Calculated properties

compound  symmetry  case  method  substitution energy [eV]
ordered inverse spinel magnesium orthotitanate  -  Bi at the Ti position (Bi(Ti)), on 1 of 4 sublattice sites  SevenNet-0+D3(BJ) (machine-learned potential)  7.05
D019 WCo3  -  Ge at the W position (Ge(W)), on 1 of 6 sublattice sites  SevenNet-l3i5 (machine-learned potential)  0.32
Sr2MgCu3As4  C222  Au substituting for Cu (5-fold site), 1 in 9  DFT (r2SCAN)  0.29
ScZrSi  P31m  Al substituting for Si (next to 6 Sc and 3 Zr), 1 in 18  hybrid DFT (HSE06)  1.64